DFT results

[r2SCAN] monoclinic CdO6Sr2Te [C2/m, No. 12]: E_f = -2.17 eV per atom
[derived from VASP (r2SCAN) and from the RPA on formation and cohesion (on r2SCAN's orbitals)] orthorhombic RhSi [Pnma, No. 62]: abs(ΔEf(RPA) − ΔEf(DFT)) = 0.072 eV per atom